Simulation summary

- sulfur at a Σ13 (510)[001] symmetrical tilt grain boundary in body-centered cubic molybdenum, interstitial, 3.95 solute atoms per nm²: LAK + Landauer transport (remark: the same calculation in r2SCAN missed its lab check on pure metals' clean boundaries; may not be converged) additional specific resistance due to the solute 0.433 fΩ m², specific resistance (resistance × area) 1.06 fΩ m², 1 − T̄ (T̄ = mean electron transmission probability) 55.8 %, ballistic Landauer conductance per unit area 0.5276 ×10¹⁵ S/m²
- C at the Σ5 (001) twist grain boundary in fcc Cu, interstitial, 3.13 solute atoms per nm²: PBEsol + Landauer transport (remark: the same calculation in r2SCAN missed its lab check on pure metals' clean boundaries; the solute changed the boundary's structure; may not be converged) additional specific resistance due to the solute 0.315 fΩ m², specific resistance (resistance × area) 0.475 fΩ m², 1 − T̄ (T̄ = mean electron transmission probability) 34.5 %, ballistic Landauer conductance per unit area 0.7266 ×10¹⁵ S/m²
- hcp Ru (11-23)[1-100] symmetrical tilt grain boundary containing B, interstitial, 3.63 solute atoms per nm²: LAK + Landauer transport (remark: the same calculation in r2SCAN missed its lab check on pure metals' clean boundaries; may not be converged) additional specific resistance due to the solute 0.034 fΩ m², specific resistance (resistance × area) 0.690 fΩ m², 1 − T̄ (T̄ = mean electron transmission probability) 54.7 %, ballistic Landauer conductance per unit area 0.7920 ×10¹⁵ S/m²